Computed values

According to HSE12, the (101) surface of Sc3Rh2Pt in P4/mmm (9.1 Å film) has an electronic DOS in a window of about ±0.2 eV centered on the Fermi energy of 0.246 states/eV per atom.
At the LDA level, a Pt atom occupying a Ru lattice site (PtRu) in SrRuIrSi2 in I-4m2 (1 in 5) (remark: doubtful: it includes the strain energy of another functional's geometry) shows a substitution energy E_sub of -0.71 eV.
At the HSE level, a TaW2Mo(110) slab in F-43m (6.7 Å film) shows an electronic DOS in a window of about ±0.2 eV centered on the Fermi energy of 0.751 states/eV per atom.
According to rev-vdW-DF2, Mo2SSe3 in Pmn21 (remark: doubtful: it includes the strain energy of another functional's geometry) has a formation energy from the elements of -0.77 eV atom⁻¹.
According to LDA+U, a CaV3O8(110) slab in C2/m (4.7 Å film) has a highest spin moment of any atom of 0.979 μB.
At the r²SCAN level, a neutral Ge vacancy (site 2 of 5) in Si8Ge5Sn3 in P1 (32-atom cell) shows a mean outward NN displacement Δr around the defect of -0.241 Å and a displacement d_max of the most displaced host atom of 0.440 Å.
According to r²SCAN, a Ge atom occupying an As lattice site (GeAs) in Zr6FeAs2 in P31m (1 in 6) has an electronic DOS in a window of about ±0.4 eV centered on the Fermi energy of 0.894 states/eV per atom.
According to r²SCAN, an In atom occupying a Sn lattice site (InSn) in Cu2Sn in P4/nmm (1 in 8) has a substitution energy E_sub of 0.01 eV.